Calculated properties

Ta8Ir (I4/mmm), neutral Ir-on-Ta antisite (14-fold site), 27-atom cell, Ta-rich by optPBE-vdW (remark: doubtful: it includes the strain energy of another functional's geometry) -> formation energy E$_{f}$ 0.84 eV
Ag$_{2}$CdGeS$_{4}$ (I-42m), neutral $\mathrm{V_{S}}$, 32-atom cell, from the pure elements by DFT (r2SCAN) -> formation energy E$_{f}$ 2.01 eV
Ca2RhPdN (P4/mmm), neutral Ca-on-Pd antisite, 40-atom cell, from the pure elements by DFT (PBEsol) -> formation energy E$_{f}$ 0.55 eV
Sc8P3Te3S (R-3m), neutral P interstitial, 30-atom cell, from the pure elements by DFT (PBEsol) -> formation energy E$_{f}$ -3.42 eV
TiIrPt2 (P4/mmm), neutral Ir vacancy, 32-atom cell, from the pure elements by hybrid DFT (HSE06) (remark: doubtful: it includes the strain energy of another functional's geometry) -> formation energy E$_{f}$ 1.84 eV
Pb$_{8}$S$_{4}$Se$_{3}$Te (P-1), neutral $\mathrm{V_{Pb}}$ (site 3 of 4), 32-atom cell, from the pure elements by PET-OMat-S (machine-learned potential) -> formation energy E$_{f}$ 1.74 eV
Ir$_{3}$Ru (P4/mmm), neutral $\mathrm{V_{Ir}}$ (next to 12 Ir), 32-atom cell, Ir-rich by r²SCAN+rVV10 -> formation energy E$_{f}$ 1.84 eV
MgZrPd2 (P4/mmm), neutral Pd-on-Mg antisite, 32-atom cell, from the pure elements by r²SCAN+D3(BJ)-ATM+SOC (remark: doubtful: it includes the strain energy of another functional's geometry) -> formation energy E$_{f}$ 0.33 eV
MoNbTe$_{8}$V$_{2}$ (Pmm2), neutral $\mathrm{v_{V}}$ (site 2 of 2), 24-atom cell, from the pure elements by r²SCAN+rVV10 -> formation energy E$_{f}$ 2.71 eV
Cd$_{5}$S$_{7}$Zn$_{2}$ (Cm), neutral $\mathrm{V_{Zn}}$ (site 2 of 2), 28-atom cell, from the pure elements by DFT-LDA (remark: doubtful: it includes the strain energy of another functional's geometry) -> formation energy E$_{f}$ 4.29 eV
Br$_{6}$Cs$_{2}$HgSn (Fm-3m), neutral $\mathrm{V_{Sn}}$, 40-atom cell, from the pure elements by DFT (r2SCAN) (remark: doubtful) -> formation energy E$_{f}$ 0.99 eV
TaWS4 (R3m), neutral Ta vacancy, 24-atom cell, from the pure elements by HSE06+D3(BJ) (remark: doubtful: it includes the strain energy of another functional's geometry) -> formation energy E$_{f}$ 6.57 eV
La$_{3}$Pt$_{2}$ (R-3), neutral $\mathrm{Pt_{La}}$ (14-fold site), 30-atom cell, La-rich by r²SCAN+SOC (remark: doubtful: it includes the strain energy of another functional's geometry) -> formation energy E$_{f}$ 1.66 eV
CdHg$_{2}$STe$_{2}$ (C2), neutral $\mathrm{Cd_{S}}$, 24-atom cell, from the pure elements by DFT (r2SCAN) -> formation energy E$_{f}$ 1.54 eV
YGa3Al2 (P-3m1), neutral Y vacancy, 36-atom cell, from the pure elements by r²SCAN+D3(BJ)-ATM (remark: doubtful: it includes the strain energy of another functional's geometry) -> formation energy E$_{f}$ 3.90 eV
Pt5Ag7 (Pm), neutral Pt vacancy (site 1 of 5), 36-atom cell, Ag-rich by PET-OMat-S (machine-learned potential) -> formation energy E$_{f}$ 1.35 eV
zinc indium selenide (ZnIn$_{2}$Se$_{4}$) (P-42m), neutral $\mathrm{Zn_{In}}$, 28-atom cell, from the pure elements by SevenNet-0 (machine-learned potential) -> formation energy E$_{f}$ 0.35 eV
NbSi$_{2}$Ti$_{2}$ (P4/mbm), neutral $\mathrm{V_{Nb}}$, 30-atom cell, from the pure elements by DFT (PBEsol) -> formation energy E$_{f}$ 3.66 eV
chromium disilicide (CrSi$_{2}$) (Fddd), neutral $\mathrm{Si_{Cr}}$, 36-atom cell, Si-rich by PET-OMat-S (machine-learned potential) -> formation energy E$_{f}$ 3.57 eV
Ba$_{3}$Sb$_{3}$Sr$_{2}$ (P6$_{3}$/mcm), neutral $\mathrm{Ba_{Sr}}$, 32-atom cell, from the pure elements by hybrid DFT (HSE06) (remark: doubtful: it includes the strain energy of another functional's geometry) -> formation energy E$_{f}$ -0.11 eV
AlSnTi$_{2}$ (P4/mmm), neutral $\mathrm{Xe_{i}}$, 32-atom cell, from the pure elements by r²SCAN+rVV10 -> formation energy E$_{f}$ 9.20 eV
Al$_{3}$GaN$_{3}$Sb, neutral $\mathrm{V_{Al}}$ (site 3 of 3) in a sheet, 32-atom cell, from the pure elements by DFT (r2SCAN) -> formation energy E$_{f}$ 7.69 eV
TaMo2SnS8 (P-6m2), neutral S vacancy (site 4 of 4), 36-atom cell, from the pure elements by DFT-LDA (remark: doubtful: it includes the strain energy of another functional's geometry) -> formation energy E$_{f}$ 3.38 eV
Hf5TiC2N4 (P-3m1), neutral Ti-on-Hf antisite (site 2 of 3), 36-atom cell, from the pure elements by r²SCAN+SOC -> formation energy E$_{f}$ 0.06 eV